Simulation summary

A Zn atom occupying an Al lattice site next to a vacancy on the Al sublattice (Zn_Al–V_Al) in AlN (net spin 3 μB at charge +1 and 2 μB at charge 0) was studied in HISS (remark: the same atoms are lower as another defect; the spin is unsure; may be a broken-symmetry spin state), where its generalized coordinate change ΔQ, charge states +1/0 equals 2.35 amu^½ Å and its maximum displacement of any atom between the q = +1 and q = 0 geometries equals 0.26 angstrom.

Within HISS, substitutional tin (Sn_Zn) near the interface in an amorphous Al2O3-on-InGaZn4O7 stack, both layers amorphous (1.4 Å into the amorphous InGaZn4O7 from interface 2, at a site bonded to 4 O) (remark: one site in one model; includes a wider rearrangement of the stack; not converged with the cell's size; the same calculation in HSE06 missed its lab check) is found to have a disproportionation energy U_eff for 2 D^q → D^(q+1) + D^(q−1), q = +1 of -1.14 eV.

Within hybrid DFT (HSE06), Ga vacancy (V_Ga) near the heterojunction of pseudomorphic Al0.5Ga0.5N with GaN(0001) (1.6 Å into the GaN from interface 2, the N face, (000-1), of GaN against Al0.5Ga0.5N, at a site bonded to 4 N) (remark: one site in one model; the defect moves or rebonds away from this site; not converged with the cell's size; this method missed its lab check) is found to have a disproportionation energy U_eff for 2 D^q → D^(q+1) + D^(q−1), q = +3 of 0.99 eV.

A C atom (bonded to H and 2 C, and to 3 W of the surface) of intact adsorbed tricarbonyl(1,3-cyclohexadiene)ruthenium on bare W(110) slab (coverage 0.88 per nm²) was studied in r2SCAN on r2SCAN+rVV10 geometries (remark: partly dissociated, with a bond stretched by over 18%), where its net Bader charge of the carbon atom in the ground state equals -0.47 e, its net Bader charge of the core-ionized carbon atom, core-hole charge included equals -1.19 e and its change in adsorbate Bader electron population from the ground state to the core-hole state (overestimates electron transfer) equals 0.81.

An O atom (bonded to 2 Ga and 1 Zn; 3.26 Å from the defect) at interstitial H (charge +1; as a hydroxyl; nearest metals Ga at 2.4 Å, In at 2.7 Å, Ga at 3.0 Å, Zn at 3.1 Å and Ga at 3.4 Å) in a-In–Ga–Zn–O with cation ratio In:Ga:Zn = 1:4:1 was studied in DFT (r2SCAN) (remark: not checked against measurements; a learned potential made the glass; without the cell's charged background, about 0.2 eV higher per unit of positive charge; with the core hole its sign may differ), where its O 1s binding energy shift in the initial-state approximation, relative to the O mean in the pristine film equals 0.15 eV and its initial-state O 1s core-level binding energy shift relative to the same atom in the defect-free structure equals 0.18 eV.

A Ga atom (with a share of the trapped electrons; neighbours O at 1.86, 1.87, 2.03 and 2.28 Å; nearest metal Ga at 2.40 Å; 3.0 Å from the defect) at interstitial H (charge -1; as a hydroxyl; nearest metals Ga at 2.3 Å, Ga at 2.3 Å, Ga at 2.4 Å, Ga at 2.5 Å and Ga at 2.9 Å) in amorphous Ga2O3 was studied in HSE06 on r2SCAN geometries (remark: such values missed their lab check; a learned potential made the glass; metals trap two of the electrons; includes a lasting rearrangement of the glass; the sign means little, as η is near 1), where its ⁷¹Ga quadrupole coupling C_Q (eQV_zz/h) equals 29.2 MHz and its EFG asymmetry parameter η equals 0.89.

Within DFT (r2SCAN), an O atom (bonded to 1 In, 1 Ga and 2 Zn; 3.06 Å from the defect) at an O vacancy with one H 2.7 Å away (charge -1; as H on metal; the missing O was bonded to 1 In and 2 Zn; the metals nearest to the vacant site are Zn at 1.2 Å, Zn at 1.8 Å, In at 2.3 Å, Ga at 2.9 Å and Ga at 2.9 Å) in amorphous InGaZnO4 (remark: not checked against measurements; a learned potential made the glass; metals trap two of the electrons, and in HSE06 such forms are almost never as stable as charge +1; without the cell's charged background, about 0.2 eV higher per unit of positive charge; with the core hole its sign may differ) is found to have an O 1s binding energy shift in the initial-state approximation, relative to the O mean in the pristine film of 0.63 eV and an initial-state O 1s core-level binding energy shift relative to the same atom in the defect-free structure of 0.09 eV.

CHCCCHCO on Rh(100) was studied in rev-vdW-DF2 (remark: this method missed its lab check), where its formation energy referenced to gas-phase CH4, H2O and H2 equals 5.29 eV.

Within HISS, interstitial O near the interface of Al2O3 on 4H-SiC(0001) (0.4 Å into the amorphous Al2O3 from interface 2, the C face, (000-1), of 4H-SiC against Al2O3, bonded to 1 Al + 1 C at charge +1, bonded to 1 Al + 1 C at charge 0) (remark: one site in one model; shallow levels aren't counted) is found to have a stable charge state in the p-type limit (E_F at the top of the 4H-SiC valence band) of 1 e and a defect charge state with the Fermi level at the conduction band edge of 4H-SiC of 0.00 e.

Within harmonic transition-state theory on rev-vdW-DF2, SiH4* dissociation to SiH3* and H* on the Ni/Si-terminated NiSi(111) surface at a preadsorbed CO coverage of 8.6 nm⁻² (1.16 nm² cell) (remark: this method missed its lab check on clean surfaces' barriers; the surface itself rearranges; the layer rearranges into a higher form than its reference, and a lower one may exist; the barrier may be too low, as DFT didn't follow the whole path) is found to have a log10 k_fwd (s⁻¹) at 200 °C of -0.8, a log10 k_fwd (s⁻¹) at 300 °C of 1.3, a log10 k_fwd (s⁻¹) at 400 °C of 2.8, a log10 of the reverse rate coefficient in s⁻¹ per surface site at 300 °C, for unit coverages of the reacting species of -1.5 and a log10 of the reactive sticking coefficient at 300 °C, neglecting site blocking by the layer of -10.8.

Within rev-vdW-DF2, the reaction CH3CHCC* → CH3CCC* + H* on Co/Si-terminated CoSi2(110) is found to have a length of the breaking C-H bond in the transition state of 1.74 angstrom, a TS imaginary mode frequency with a frozen slab (absolute value) of 649 1/cm, a net Bader charge of the adsorbate at the transition state of -2.21 e and a zero-point energy contribution to the forward activation barrier of -0.17 eV.

Within r2SCAN+rVV10, the reaction Zn(C2H5)2(g) + NH2* → NH(ZnC2H5)* + C2H6(g) (exchange with a surface group; the two bonds swap partners) at a surface Ga atom on GaN(0001) with H background coverage around the reaction site (H on three top atoms in four, a neighbouring Ga bears H, 1.05 nm² cell) (remark: the saddle covers only a later part of the step; the surface rearranged as it relaxed) is found to have a q_Bader of the reacting N atom at the TS of -1.40 e, a q_Bader of the reacting H atom at the TS of 0.32 e, a q_Bader of the reacting Zn atom at the TS of 0.91 e and a q_Bader of the reacting C atom at the TS of -0.41 e.

loss of one H atom from adsorbed CHCHCHCHC to the surface, forming CCHCHCHC* and H*, on Si-terminated Mo5Si3(110) was studied in harmonic transition-state theory on rev-vdW-DF2 (remark: this method missed its lab check on barriers), where its log10 k_fwd (s⁻¹) at 200 °C equals 7.5, its log10 k_fwd (s⁻¹) at 300 °C equals 8.7, its log10 k_fwd (s⁻¹) at 400 °C equals 9.5 and its log10 of the reverse rate coefficient in s⁻¹ per surface site at 300 °C, for unit coverages of the reacting species equals 5.3.

CHCO adsorbed on Ir(100) was studied in r2SCAN+rVV10//rev-vdW-DF2 (remark: the same calculation in rev-vdW-DF2 missed its lab check), where its formation energy referenced to gas-phase CH4, H2O and H2 equals 2.20 eV.

Within r2SCAN+rVV10, MgCp2 adsorbed on hydroxylated bixbyite In2O3(111), with 3.4 bridging OH per nm² (coverage 0.56 per nm², intact) (remark: partly dissociated, with a bond stretched by over 18%; a bond of the surface opens) is found to have a Q_Bader(adsorbate), net of 0.18 e and a ΔE_vac on adsorption of 0.39 eV.

Within DFT (r2SCAN), an O atom (bonded to 2 Ga and 1 Zn; to 2 Ga and 2 Zn without the defect; 3.43 Å from the defect) at an O vacancy holding two H (charge 0; as two H on metals; the missing O was bonded to 2 Ga and 1 Zn; nearest metals Ga at 1.7 Å, Ga at 2.0 Å, Zn at 2.4 Å, Zn at 3.0 Å and Zn at 3.3 Å) in amorphous Ga-Zn mixed oxide with a molar Ga-to-Zn ratio of 1:1 (remark: such values missed their lab check; a learned potential made the glass) is found to have a ¹⁷O C_Q of 5.10 MHz and an EFG asymmetry parameter η of 0.52.

C2H5 on I-precovered Mo(110) (5.3 I/nm²) (1.12 nm² cell) was studied in r2SCAN+rVV10//rev-vdW-DF2 (remark: the same calculation in rev-vdW-DF2 missed its lab check on clean surfaces), where its formation energy (reference species: CH4(g), H2(g)) equals 1.26 eV and its adsorption energy difference from the bare surface (positive if weaker) equals 0.88 eV.

the reaction Zr(OH)3-OZr(OH)3 + HO2⁻ (aq, Zr-O cleavage, anion O-O bond kept, ZrO2 cluster model) (3 further explicit waters, etchant at 1 mol/L, a path on which the metal first binds the new group) was studied in r2SCAN-D4/SMD//B3LYP-D4 (remark: this method missed its lab check; includes the metal's uptake of water; the metal may hold too few waters; forms with a further bridge, which can be much lower, were left out), where its Gibbs free energy of association of the separated reactants into the reactant complex at 25 °C equals -90.0 kJ mol⁻¹, its Gibbs energy of activation Δ‡G for TS1 measured from the isolated reactants (formation of the Zr-O bond, 25 °C) equals -76.3 kJ mol⁻¹, its free-energy difference at 25 °C (first intermediate, with the bond intact and a non-water entering group attached to the metal, minus separated reactants) equals -114.2 kJ mol⁻¹, its G(INT2) − G(separated reactants) at 25 °C (bond intact, new non-aqua ligand on the metal) equals -123.4 kJ mol⁻¹, its free energy of the H-transfer transition state TS3 relative to the isolated reactants at 25 °C equals -86.1 kJ mol⁻¹ and its Gibbs free energy of the third intermediate (bond intact, new non-water ligand on the metal) relative to the separated reactants at 25 °C equals -137.4 kJ mol⁻¹.

Within r2SCAN+rVV10, Li on Sb's site in stibnite Sb2S3 in Pnma (on the 4c site with 6 S neighbours at a mean 2.84 Å) is found to have a minimum Li–S interatomic distance in charge state 0 of 2.45 angstrom, a displacement of Li from the lattice site in charge state 0 of 0.38 angstrom, a minimum Li–S interatomic distance in charge state -2 of 2.47 angstrom and a displacement of Li from the lattice site in charge state -2 of 0.54 angstrom.

Within DFT (r2SCAN), a free-standing 2.28 nm thick (112) film of Al3Ti in I4/mmm (D022 structure, 10 atomic layers, 300 K, current along [1-10]) (remark: not checked against measurements; magnetic here, unlike the bulk, perhaps spuriously; functionals differ widely on its moments) is found to have a ballistic conductance per unit width at E − E_F = -0.2 eV of 9.83 G₀/nm, a ballistic conductance per unit width at E − E_F = -0.1 eV of 9.77 G₀/nm, a ballistic conductance per unit width at E − E_F = +0.1 eV of 7.93 G₀/nm and a ballistic conductance per unit width at E − E_F = +0.2 eV of 7.74 G₀/nm.

Within r2SCAN molecular dynamics, one impact of a neutral 25 eV Xe atom on adsorbate-free Cu(111) (incident along the normal, on a line that passes 0.71 Å from Cu at the top and 1.90 Å from Cu at the top, slab at 0 K) (remark: not checked against measurements; a longer run might end differently; one trajectory, not a mean) is found to have a number of slab bonds that remain broken of 0.00.

Within LAK on r2SCAN geometries, a Zn atom (bonded to 4 O; 3.90 Å from the defect) at interstitial H (charge -1; as a hydroxyl; nearest metals Zn at 2.5 Å, Ga at 2.5 Å, Zn at 2.6 Å, Zn at 2.7 Å and Zn at 3.0 Å) in amorphous Ga-Zn oxide (Ga:Zn = 1:2) (remark: such values missed their lab check; a learned potential made the glass; metals trap two of the electrons, and in HSE06 such forms are almost never as stable as charge +1; includes a lasting rearrangement of the glass) is found to have a QCC C_Q for Zn-67 of 29.5 MHz.

a bilayer of GaSe-type Ga2SSe (S-Ga-Ga-Se from the bottom) in AbbA AbbA stacking (sites lettered from the bottom, anions in capitals) was studied in rev-vdW-DF2 (remark: not checked against measurements), where its change in electrostatic potential from the bottom vacuum to the top vacuum equals 529.8 mV.

A Ga atom (bonded to 6 O; 3.53 Å from the defect) at an O vacancy (charge 0; the missing O was bonded to 3 Ga and 1 Zn; nearest metals Ga at 1.6 Å, Ga at 1.8 Å, Ga at 2.1 Å, Zn at 2.7 Å and Ga at 3.5 Å) in amorphous Ga-Zn oxide (Ga:Zn = 5:1) was studied in HSE06 on r2SCAN geometries (remark: such values missed their lab check; a learned potential made the glass), where its ⁷¹Ga quadrupole coupling C_Q (eQV_zz/h) equals 14.0 MHz.